Within a mean-field microkinetic model on optB88-vdW//rev-vdW-DF2 (worse than guessing on published processes), thermal ALD of Mo3Si on Si-terminated Mo3Si(110) from MoH2Cp2, then SiH3N(CH3)2 (doses: 10 Pa for 2 s then 100 Pa for 10 s, with 5 s purges) (remark: this model missed its lab check; growth from the precursor alone may be false; the model has no sink for the precursor's carbon, so any that stays limits growth; no growth of Mo3Si, with solid SiC favoured; that may be false, as this functional puts deposition too far uphill) is found to have a net growth per cycle (GPC) of Mo at 100 °C of 0.00 atoms/nm² and a net growth per cycle (GPC) of Si at 100 °C of 0.00 atoms/nm². thermal ALD of Mo on Mo(110) using Mo(PhMe)2 followed by (CH3)3CNH2 (doses: 10 Pa for 2 s then 100 Pa for 10 s, with 5 s purges) was studied in a mean-field microkinetic model on r2SCAN+rVV10//rev-vdW-DF2 (worse than guessing on published processes) (remark: this model missed its lab check; the model has no sink for the precursor's carbon, so any that stays limits growth; no growth of Mo, with solid MoC favoured; that may be false, as this functional puts deposition too far uphill; not yet steady), where its net growth per cycle (GPC) of Mo at 200 °C equals 0.00 atoms/nm². thermal ALD of MoSi2 on Si-terminated hexagonal MoSi2(10-11) from MoO2Cl2, then SiCl4, then H2 (doses: 10 Pa for 2 s then 100 Pa for 10 s then 100 Pa for 10 s, with 5 s purges) was studied in a mean-field microkinetic model on rev-vdW-DF2 (worse than guessing on published processes) (remark: this model missed its lab check; some by-products' volatility is assumed; saturation is unsure, as dense layers rebuild the surface; no growth of MoSi2, with solid SiO2 favoured; that may be false, as this functional puts deposition too far uphill; not yet steady), where its net growth per cycle (GPC) of Mo at 100 °C equals 0.013 atoms/nm² and its net growth per cycle (GPC) of Si at 100 °C equals 0.00 atoms/nm².